First-principles data

[r²SCAN molecular dynamics] α-quartz SiO2(0001) with 9.7 geminal silanols per nm², one impact of a neutral 50 eV Ar atom, incident along the normal, aimed at a point 0.1 Å from the highest Si atom, on a line that passes 1.36 Å from O at the top and 1.42 Å from O 0.2 Å below the top, slab at 0 K, depths below the host's highest atom, negative above it (remark: the total energy wasn't well conserved; one trajectory, not a mean): kinetic energy carried by the projectile 0.8 fs into the trajectory = 50.01 eV, kinetic energy carried by the projectile 5 fs into the trajectory = 49.78 eV, kinetic energy carried by the projectile 9.2 fs into the trajectory = 48.06 eV, kinetic energy carried by the projectile 13.5 fs into the trajectory = 40.78 eV, kinetic energy carried by the projectile 19 fs into the trajectory = 19.92 eV, kinetic energy carried by the projectile 21.1 fs into the trajectory = 9.45 eV